DFT results

crystal & space group & system & functional & remark & result \\
\hline
zinc-blende AlAs & F-43m & interstitial P, charge -1 & HSE06 hybrid DFT & from a small supercell, whose images affect the defect strongly & distance between P and its nearest Al neighbour 2.25 angstrom; radial force constant of the shortest P–Al pair 10.0 eV/Å²; distance between P and its nearest As neighbour 2.32 angstrom; radial force constant of the shortest P–As pair 9.9 eV/Å²; interatomic distance r(P–Al) to the 2nd through 3rd closest Al atoms 2.41 angstrom; P–Al stretching force constant for the 2nd to 3rd nearest Al atoms 4.4 eV/Å² \\
antipolar o-HfO$_{2}$ (Pbca) with 3.12% of cation sites occupied by Ba and 6.25% by Ta & - & stress-free, Hf$_{29}$Ta$_{2}$BaO$_{64}$ SQS supercell, one configuration & r²SCAN+rVV10 & not checked against measurements & short lattice constant of the pseudocubic cell 5.008 angstrom; second-longest pseudocubic lattice parameter 5.068 angstrom; pseudocubic long-axis length 5.235 angstrom \\